Computed values

In6N2P3As [Cm], Si substituting for As, 1 in 4 / r2SCAN+D4 (remark: doubtful) / net spin magnetisation per cell: 0.250 μ_B / maximum spin magnetic moment on a single atom: 0.054 μ_B
CaO2 [Pna21] / HSE06 / computed energy gap: 5.90 eV
monoclinic AuCu₇Sn₈ [No. 10], indium dopant on a tin site (site 3 of 3), 1 in 16 / HSE06 / ΔE_sub: -0.09 eV
tetragonal La₂Ta₂O₅Se₂ [No. 139], (101) facet, 8.0 Å film / r²SCAN / surface formation energy: 0.53 J/m2
NbMoPt14 [P4/mmm], neutral Pt vacancy (site 5 of 5), 32-atom cell, from the pure elements / r2SCAN+SOC (remark: doubtful: it includes the strain energy of another functional's geometry) / formation energy E_f: 1.30 eV
UPdSn [P63/mmc], (10-10) surface, 8.5 Å film / GGA-PBEsol / DOS near E_F (about ±0.2 eV): 1.640 states/eV per atom / spin polarization near the Fermi level: 63.00 % / maximum spin magnetic moment on a single atom: 2.168 μ_B
monoclinic CdSn₃At₈ [No. 6] / rVV10 / computed energy gap: 0.99 eV
Ta₂AlC MAX phase [No. 194], iron dopant on an aluminum site, 1 in 8 / HSE06 (remark: doubtful) / net spin magnetisation per cell: 3.774 μ_B
BaAgZn2 [R-3m], neutral N interstitial, 32-atom cell / r2SCAN+SOC / DOS near E_F (about ±0.4 eV): 0.524 states/eV per atom
monoclinic antimony pentaselenide [No. 12] / rev-vdW-DF2 / incompressibility: 15 GPa
monoclinic Zr₂Te [No. 12] / r²SCAN / DOS near E_F (about ±0.4 eV): 0.734 states/eV per atom
CsBi2F7 [Cmmm], (100) surface, 10.9 Å film / GGA-PBEsol / electron affinity (EA): 3.02 eV
monoclinic LaPtGe₃ [No. 10], (100) facet, 4.2 Å film / r²SCAN / surface formation energy: 1.02 J/m2
orthorhombic Ti₃AlO [No. 63], (110) facet, 5.8 Å film / HSE06 (remark: doubtful: it includes the strain energy of another functional's geometry) / surface formation energy: 2.14 J/m2
tetragonal TaMoN [No. 129], magnesium dopant on a molybdenum site, 1 in 8 / r²SCAN / lattice parameter a: 3.078 Å / unit-cell parameter c: 7.830 Å / average distance from the dopant site to its nearest neighbor: 2.193 Å / per-atom volume change ΔV/V_0: 0.267 %
monoclinic iron(II) niobate [No. 12], (001) facet, 6.0 Å film / r2SCAN+rVV10 / VBM depth below vacuum: 3.60 eV